When rhombohedral CdZn₄Se₅ (R3m) (-2.25% biaxial strain parallel to (0001)) is calculated with r²SCAN+D3(BJ), the strain energy is 9.283 meV/atom and the average in-plane normal stress (+ tensile, − compressive) is -2.892 GPa. When rhombohedral Al₂B₅N₆P (R3m) (-1.5% biaxial strain parallel to (0001)) is calculated with PET-OMat-S (machine-learned potential), the strain energy is 6.468 meV/atom and the average in-plane normal stress (+ tensile, − compressive) is -8.631 GPa. We ran DFT-PBEsol on monoclinic Cd₂Hg₃STe₄ (Cm) (uniaxial strain ε = -1.6% along [010]) and found that its strain energy is 1.082 meV/atom and its tension-positive uniaxial stress is -0.669 GPa. When tetragonal V₂Sn (I4/mmm) (+2% biaxial strain parallel to (100)) is calculated with PET-OMat-S (machine-learned potential), the strain energy is 8.582 meV/atom and the average in-plane normal stress (+ tensile, − compressive) is 4.297 GPa. When zinc-blende GaSb (F-43m) (+2% biaxial strain in the (001) plane, other dimensions held) is calculated with optB86b-vdW, the strain energy is 7.526 meV/atom and the average in-plane normal stress (+ tensile, − compressive) is 1.982 GPa. When Pb3SnO6 (R-3) (+1% uniaxial strain along [11-20]) is calculated with r²SCAN+rVV10, the strain energy is 0.593 meV/atom and the tension-positive uniaxial stress is 1.378 GPa. We ran EAM (force field) on L12 TaCo₃ (+0.8% biaxial strain parallel to (111)) and found that its strain energy is 1.971 meV/atom and its average in-plane normal stress (+ tensile, − compressive) is 3.151 GPa. We ran PET-MAD-S 1.6 (machine-learned potential) on trigonal NaHf₂N₃ (P3̄m1) (+1% biaxial strain parallel to (0001)) and found that its strain energy is 3.640 meV/atom and its average in-plane normal stress (+ tensile, − compressive) is 4.654 GPa. When γ-GaSe (R3m) (ε = +2% along [11̄00], all other strain components zero) is calculated with DFT (LDA), the strain energy is 2.712 meV/atom and the tension-positive uniaxial stress is 1.980 GPa. When cubic spinel CdIn₂O₄ (-2% biaxial strain parallel to (110)) is calculated with vdW-DF-cx, the strain energy is 6.999 meV/atom and the average in-plane normal stress (+ tensile, − compressive) is -3.948 GPa. When WMoSiGe3 (Cm) (-1% uniaxial strain along [100]) is calculated with MACE-MPA-0 (machine-learned potential), the strain energy is 1.554 meV/atom and the tension-positive uniaxial stress is -3.345 GPa. When tetragonal Ta₈AlGaGe₂ (P422) (+1.2% biaxial strain parallel to (001)) is calculated with HISS+SOC (remark: doubtful), the strain energy is 6.639 meV/atom. When trigonal AcHgO₆I (P312) (+3% biaxial strain parallel to (0001)) is calculated with DFT-r2SCAN, the strain energy is 18.18 meV/atom and the average in-plane normal stress (+ tensile, − compressive) is 6.137 GPa. When BaSrTe2 (R-3m) (+1.5% uniaxial strain along [11-20]) is calculated with MACE-MPA-0 (machine-learned potential), the strain energy is 1.179 meV/atom and the tension-positive uniaxial stress is 0.616 GPa. When 2H-CuAlO₂ (uniaxial strain ε = -1.5% along [11̄00]) is calculated with DFT (LDA), the strain energy is 2.130 meV/atom and the tension-positive uniaxial stress is -4.460 GPa. We ran r²SCAN+D4 on rhombohedral InGa₃N₄ (R3m) ([11̄00]–[112̄0] shear strain: +0.75%) and found that its strain energy is 0.225 meV/atom and its tangential stress is 0.785 GPa.